CdI2 in R3m by r2SCAN+rVV10 → magnetic moment 0.00 μ_B/atom
Ba2RaCl6 in I4/mmm by r2SCAN0 → magnetic moment 0.00 μ_B/atom
MnOF2·2H2O in C2/m by r2SCAN+rVV10 → magnetic moment 0.00 μ_B/atom
HfEr2O4Br2 in Ccce by DFT (PBE) (remark: 4f moments left out) → magnetic moment 0.00 μ_B/atom
MgY2O2Br4 in P21/m by DFT (r2SCAN) → magnetic moment 0.00 μ_B/atom
iron trichloride in C2/m by DFT (r2SCAN) → magnetic moment 0.00 μ_B/atom
Mn2RhIr in I4/mmm by DFT (r2SCAN) → magnetic moment 0.00 μ_B/atom
Ru2MgO6 in P312 by DFT (r2SCAN) → magnetic moment 0.00 μ_B/atom
Cu2SiH2S4 in Fmm2 by HSEsol → magnetic moment 0.00 μ_B/atom
HfFeGe in Pnma by DFT (r2SCAN) → magnetic moment 0.69 μ_B/atom
URbF4 in Pbcm by DFT (r2SCAN) (remark: the magnetic order is undecided) → magnetic moment 0.50 μ_B/atom
UAsP in P4/nmm by DFT (r2SCAN) → magnetic moment 0.00 μ_B/atom